We ran PET-OMat-S (machine-learned potential) on a (11-20) slab of CdHgZnSe3 [P3m1, #156] (8.6 Å film) and found that its surface energy σ is 0.2 J/m2.
We ran MEAM (force field) on a (100) slab of D022 VPd3 (5.7 Å film) and found that its surface energy σ is 2.2 J/m2.
When a (100) slab of ordered In0.5Ga0.5S0.5Te0.5 [Pmn21, #31] (8.2 Å film) is calculated with DFT-LDA (remark: doubtful: it includes the strain energy of another functional's geometry), the surface energy σ is 0.3 J/m2.
We ran r2SCAN+rVV10 on the (11-20) surface of α-MoB2 [P6/mmm] (7.6 Å film) (remark: doubtful: it includes the strain energy of another functional's geometry) and found that its surface energy σ is 2.6 J/m2.
We ran r2SCAN meta-GGA on the (11-20) surface of Al2NP [P3m1] (5.2 Å film) (remark: doubtful: it includes the strain energy of another functional's geometry) and found that its surface energy σ is 0.8 J/m2.
We ran r2SCAN+rVV10 on a (010) slab of nickel diantimonide (NiSb2) [Pnnm, #58] (6.3 Å film) and found that its surface energy σ is 1.1 J/m2.
When the (010) surface of PdSe2 [Pa-3] (12.7 Å film) is calculated with CHGNet 0.3.0 (machine-learned potential), the surface energy σ is 0.0 J/m2.
When a (010) slab of ordered Si2.5Ge1.5C [Cm, #8] (5.3 Å film) is calculated with DFT (PBEsol) (remark: doubtful: the cell's symmetry or starting geometry may have kept it from a lower structure), the surface energy σ is 1.1 J/m2.
When a (001) slab of V2Cl [C222, #21] (17.2 Å film) is calculated with PET-OMAD-S (machine-learned potential), the surface energy σ is 4.0 J/m2.
We ran PET-OMat-S (machine-learned potential) on a (11-20) slab of NiAl7 [P-6m2, #187] (5.7 Å film) and found that its surface energy σ is 1.0 J/m2.
We ran DFT (PBE) on a (11-20) slab of wurtzite aluminum nitride [P63mc, #186] (6.3 Å film) and found that its surface energy σ is 2.2 J/m2.
When a (101) slab of ordered Sr0.5Ca0.5 [P4/mmm, #123] (13.4 Å film) is calculated with DFT (PBE), the surface energy σ is 0.4 J/m2.
We ran DFT (PBEsol) on a (001) slab of AgAsO2 [C2, #5] (18.9 Å film) and found that its surface energy σ is 0.3 J/m2.
We ran DFT (PBEsol) on a (010) slab of ordered TaMoAs0.5P1.5 [Cm, #8] (8.3 Å film) and found that its surface energy σ is 2.6 J/m2.
When a (0001) slab of beta-silicon nitride [P63/m, #176] (4.4 Å film) is calculated with PET-OMAD-S+D3(BJ) (machine-learned potential), the surface energy σ is 3.3 J/m2. In experiments on Si3N4 (phase not stated), the mean surface energy is 1.8 J/m² (clean powder).
When the (100) surface of InGa2As3 [Imm2] (6.1 Å film) is calculated with r2SCAN+D3(BJ)-ATM, the surface energy σ is 0.8 J/m2.